First-principles data

Compound, Space group, Functional, Result
Sc4GeSbTe2, P2/m, r2SCAN, mean Bader basin volume (Sc) 12.2 Å³; mean Bader basin volume (Ge) 33.2 Å³; mean Bader basin volume (Sb) 37.4 Å³; mean Bader basin volume (Te) 38.3 Å³
YRh4Si2, Pnma, r2SCAN, mean Bader basin volume (Y) 12.9 Å³; mean Bader basin volume (Rh) 17.2 Å³; mean Bader basin volume (Si) 10.8 Å³
V2CSb, P63/mmc, r2SCAN, mean Bader basin volume (V) 9.5 Å³; mean Bader basin volume (C) 11.9 Å³; mean Bader basin volume (Sb) 23.6 Å³
La2Ag3Al4Sn, P-4m2, r2SCAN, mean Bader basin volume (La) 23.8 Å³; mean Bader basin volume (Ag) 28.5 Å³; mean Bader basin volume (Al) 13.7 Å³; mean Bader basin volume (Sn) 30.5 Å³
Sr2IrBiN, P4/mmm, r²SCAN+rVV10, mean Bader basin volume (Sr) 19.1 Å³; mean Bader basin volume (Ir) 28.1 Å³; mean Bader basin volume (Bi) 42.7 Å³; mean Bader basin volume (N) 13.5 Å³
Sr2AgSn3, Fmmm, r2SCAN, mean Bader basin volume (Sr) 21.8 Å³; mean Bader basin volume (Ag) 29.6 Å³; mean Bader basin volume (Sn) 37.6 Å³
Ca8CuAg2, Cm, r2SCAN, mean Bader basin volume (Ca) 23.5 Å³; mean Bader basin volume (Cu) 57.5 Å³; mean Bader basin volume (Ag) 62.1 Å³
Y5Co2Ge, I4/mcm, r2SCAN, mean Bader basin volume (Y) 19.4 Å³; mean Bader basin volume (Co) 27.5 Å³; mean Bader basin volume (Ge) 38.4 Å³
scheelite-type PbWO4, I41/a, r2SCAN, mean Bader basin volume (Pb) 20.2 Å³; mean Bader basin volume (W) 10.5 Å³; mean Bader basin volume (O) 14.9 Å³
Y4Bi2SbAs, P2/m, r²SCAN+rVV10, mean Bader basin volume (Y) 16.8 Å³; mean Bader basin volume (Bi) 43.2 Å³; mean Bader basin volume (Sb) 41.5 Å³; mean Bader basin volume (As) 36.7 Å³
LaPdAuAl2, P4/nmm, r2SCAN, mean Bader basin volume (La) 22.1 Å³; mean Bader basin volume (Pd) 25.8 Å³; mean Bader basin volume (Au) 34.7 Å³; mean Bader basin volume (Al) 9.3 Å³
MgHfCo2, Fm-3m, r2SCAN, mean Bader basin volume (Mg) 5.2 Å³; mean Bader basin volume (Hf) 14.7 Å³; mean Bader basin volume (Co) 19.3 Å³
Ti2AlSi2, P4/mbm, r2SCAN, mean Bader basin volume (Ti) 10.6 Å³; mean Bader basin volume (Al) 9.6 Å³; mean Bader basin volume (Si) 21.7 Å³
FrFeTe2, Immm, r²SCAN+rVV10, mean Bader basin volume (Fr) 43.9 Å³; mean Bader basin volume (Fe) 14.8 Å³; mean Bader basin volume (Te) 47.5 Å³
Sc8Cu2Ag, C2/m, r2SCAN, mean Bader basin volume (Sc) 17.8 Å³; mean Bader basin volume (Cu) 25.2 Å³; mean Bader basin volume (Ag) 33.2 Å³
Y12MgCo6, Im-3, r2SCAN, mean Bader basin volume (Y) 21.3 Å³; mean Bader basin volume (Mg) 40.6 Å³; mean Bader basin volume (Co) 26.7 Å³
Y4SbPTe2, P2/m, r²SCAN+rVV10, mean Bader basin volume (Y) 16.5 Å³; mean Bader basin volume (Sb) 39.9 Å³; mean Bader basin volume (P) 33.0 Å³; mean Bader basin volume (Te) 40.8 Å³
LaNi4Zn, F-43m, r2SCAN, mean Bader basin volume (La) 18.3 Å³; mean Bader basin volume (Ni) 13.3 Å³; mean Bader basin volume (Zn) 14.4 Å³
Ba3Au3Sn, C2/m, r2SCAN, mean Bader basin volume (Ba) 30.0 Å³; mean Bader basin volume (Au) 35.8 Å³; mean Bader basin volume (Sn) 30.2 Å³
Cs2PaBr5Cl, I4mm, r²SCAN+rVV10, mean Bader basin volume (Cs) 39.2 Å³; mean Bader basin volume (Pa) 20.1 Å³; mean Bader basin volume (Br) 39.3 Å³; mean Bader basin volume (Cl) 34.9 Å³
AgZn2F6, C2/m, r2SCAN, mean Bader basin volume (Ag) 15.4 Å³; mean Bader basin volume (Zn) 8.5 Å³; mean Bader basin volume (F) 13.5 Å³
Rh4ZnIn3, P4/mmm, r2SCAN, mean Bader basin volume (Rh) 17.6 Å³; mean Bader basin volume (Zn) 11.2 Å³; mean Bader basin volume (In) 14.6 Å³
NbVFe2Sb2, Pm, r2SCAN, mean Bader basin volume (Nb) 15.0 Å³; mean Bader basin volume (V) 11.8 Å³; mean Bader basin volume (Fe) 14.2 Å³; mean Bader basin volume (Sb) 22.9 Å³
Sc3AgGa3, C2/m, r2SCAN, mean Bader basin volume (Sc) 12.7 Å³; mean Bader basin volume (Ag) 23.0 Å³; mean Bader basin volume (Ga) 25.0 Å³